First-principles data

Crystal & Symmetry & Case & Method & Result \\
\hline
Y3NbO7 & Cmmm & - & GLLB-SC & computed energy gap 4.95 eV \\
tantalum pentoxide & No. 25 & +2.4% (001) biaxial strain & PBEsol & distance from O to its farthest first-shell neighbor 2.097 Å; ε$_⊥$ (normal to the (001) plane) -1.343 % \\
PdCoNi$_6$ & No. 123 & - & PBEsol & total magnetic moment per atom 0.73 μB/atom \\
Na$_6$ZnTl$_2$ & No. 12 & - & PBE & density of states within about 0.2 eV of the Fermi energy 0.426 states/eV per atom \\
hcp cadmium & No. 194 & +2% (0001) biaxial strain & AM05 & density of states within about 0.2 eV of the Fermi energy 0.289 states/eV per atom \\
2H-AuAlO2 & P63/mmc & +1% biaxial strain in the (0001) plane & HSE06@PBE & computed energy gap 1.64 eV \\
Ge$_2$SiN$_4$ & No. 6 & - & PBEsol & average volume per atom 11.7 Å³ per atom \\
ordered Ge$_{0.75}$Si$_{0.25}$O$_2$ & No. 5 & +2% biaxial strain in (001), no Poisson relaxation & HSE06@PBE & computed direct band gap 5.737 eV \\